With r2SCAN, harmonic, we obtain for stannite-type Cu2HgGeS4 an average force constant of the Cu atoms from the r2SCAN meta-GGA of 59 N/m.